| Crystal | Space group | Case | Theory | Remark | Result |
|---|---|---|---|---|---|
| iron | Im-3m | (110) cleavage through a layer of substitutional Ni on Fe sites, 4.55 Ni per nm² or 1 per 4 primitive cells of the plane, neutral cell, cut between atomic planes 1.97 Å apart, with Ni on the relaxed surface after cleaving | GGA-PBEsol | - | work function φ (of the face with Ni) 4.92 eV |
| an adatom of O on free-standing monolayer TiS3 | - | - | HSE | the same atoms are lower as another defect; not checked against measurements | E_f(q = 0), O₂ gas reference -0.17 eV |
| amorphous indium gallium zinc oxide with an atomic ratio of In:Ga:Zn = 2:1:3 | - | O atom (neighbours Ga at 2.01 Å (which has 4 O), Ga at 2.01 Å (4 O), Zn at 2.06 Å (4 O), Zn at 2.14 Å (4 O); 2.21 Å from the defect) at an O vacancy (charge +2; the missing O was bonded to 1 In, 1 Ga and 2 Zn; nearest metals Zn at 2.1 Å, Zn at 2.2 Å, In at 2.4 Å, Ga at 2.5 Å and In at 3.0 Å) | r²SCAN | not checked against measurements; a learned potential made the glass; without the cell's charged background, about 0.2 eV higher per unit of positive charge; with the core hole its sign may differ | initial-state contribution to the O 1s binding energy shift from the average over O atoms in the defect-free film 1.27 eV; initial-state chemical shift of the O 1s XPS binding energy from the same atom's defect-free value 0.84 eV |
| adsorbed N₂O on amorphous Al₂O₃ at an OH coverage of 7.2 groups per nm² | - | coverage 0.90 per nm², intact | ωB97M-V//r²SCAN+rVV10 | not checked against measurements; one small patch, and a learned potential made the glass; the surface is metastable, as it has a lower form | electronic adsorption energy ΔE_ads, exothermic negative -0.49 eV |
| Mo(110), with half a layer of O in threefold hollows (2×1) | - | C atom (in C6H16NSi; bonded to 3 H and C; one of 4 alike) of reacted SiH3(NiPr2) (split into C6H16NSi (on O) and H (on Mo)), coverage 0.89 per nm² | RPBE ΔSCF on r²SCAN+rVV10 geometries | its lab check passed, but had no case like this; other products may be lower; the hole is probably overscreened in this small cell | binding energy Eb of the carbon 1s level with respect to the Fermi energy after calibration to one experimental line 285.37 eV |
| HfNiGa | P-62m | r2SCAN structure | LAK | - | average Fermi velocity 5.14 ×10⁵ m/s |
| added Ga atom in a-Si₃N₄ | - | charge 0, mean over cells' lowest sites | DD-PBE0 on r²SCAN geometries | not checked against measurements; a learned potential made the glass; the guest binds to a flaw of the glass in some cells; charge or spin leaves the guest in some cells | solution energy relative to an isolated Ga atom -0.95 eV |
| hydrogenated amorphous silicon carbide (SiC:H) with 42% H (modelled as Si40C44H60) | - | reaction Si-H + H2 → Si-H + H2 of one molecule with one Si-H bond, mean over 3 typical bonds | r²SCAN+rVV10 | this method missed its lab check on reaction energies; the glass is a bond-switching model; an exchange, so it measures only a rearrangement of the glass | ΔE_rxn (vs. free molecule + empty glass, by-product removed to the gas phase, negative = favourable) 0.00 eV |
| aluminum | Fm-3m | La replacing Al at the coherent twin interface with (111) twin plane, relative to its site in the bulk | RPBE on rescaled r²SCAN geometries (VASP) | not checked against measurements; the reference site may not be converged | segregation energy in a hexagonally stacked layer 0.0 Å from the fault centre -0.159 eV; site energy at 2.3 Å from the fault center (cubic stacking) -0.156 eV |
| hydroxylated (-111) surface of monoclinic HfO₂, bearing 2.3 terminal and 2.3 bridging OH groups per square nanometre | - | reaction O-MoO2Cl* + H2O → O-MoO2(OH)* + HCl (co-reactant's ligand exchange; following O-H* + MoO2Cl2 → O-MoO2Cl* + HCl; the grafted Mo is bonded to two O of the surface), 1.31 nm² cell | rev-vdW-DF2//r²SCAN+rVV10 | r2SCAN+rVV10 missed its lab check on barriers; a higher saddle may lie on the way; the barrier may be largely the molecule's release from another site | energy barrier measured from the adsorbed state 1.65 eV; energy of the transition state above the separated reactants 0.37 eV; Ea,rev (from adsorbed products) 0.33 eV |
| the reaction Si3H8* + I* → SiH3SiH2SiH2* + HI* on Si-terminated TaSi2(10-12) | - | - | optB88-vdW//rev-vdW-DF2 | the same calculation in rev-vdW-DF2 missed its lab check; the surface itself rearranges; only an estimate, as no saddle converged | activation barrier with respect to the separately adsorbed reactants 1.25 eV |
| gas-phase reaction Zn(iPr)2 + H2O → Zn(iPr)(OH) + C3H8 | - | - | transition-state theory on PBE0-D3(BJ) | not checked against measurements; the barrier from the reactants' complex may be much higher | base-10 logarithm of the per-molecule reaction rate in s⁻¹ at 200 °C and p(co-reactant) = 100 Pa -5.3; base-10 logarithm of the per-molecule reaction rate in s⁻¹ at 300 °C and p(co-reactant) = 100 Pa -3.9; base-10 logarithm of the per-molecule reaction rate in s⁻¹ at 400 °C and p(co-reactant) = 100 Pa -2.9 |
| a-GaZnO (Ga:Zn = 1:2) | - | Zn atom (bonded to 4 O at 1.92 to 2.06 Å), defect-free, quenched sample 2 | r²SCAN with semicore states | such values missed their lab check; a learned potential made the glass; the sign means little, as η is near 1 | C_Q(⁶⁷Zn) -23.3 MHz |
| Lu-substituted ZnO (P63mc, Zn-site dopant fraction 6.25%, dopant concentration 2.6×10²¹ cm⁻³) | - | periodic array of neutral dopants, at the undoped r2SCAN lattice, no spin-orbit coupling | HSE06 on r²SCAN geometries | this method missed its lab check | Burstein–Moss shift ΔEBM (undoped host, rigid bands, same electron concentration) 1.999 eV; optical mass m_opt of the unperturbed host bands filled to the same electron concentration 0.550 m₀; bare plasma frequency ωp of the pristine host under rigid-band n-type doping to the same carrier density 2.57 eV |
| monoclinic (P21/c) Hf0.5Zr0.5O2 with Ho on 6.25% of the cation sites and compensating vacancies on 1.56% of the O sites | - | stress-free, one quasi-random Hf15Zr15Ho2O63 cell | r²SCAN | not checked against measurements | orientationally averaged ε∞ 4.62 |
| the gas-phase dissociation tBuI⁻ (in loosely held pieces) → tBu + I⁻ | - | parent molecule: tert-butyl iodide | ωB97M-V//ωB97X-D3(BJ) | not checked against measurements | reaction energy for dissociation at 0 K 0.21 eV |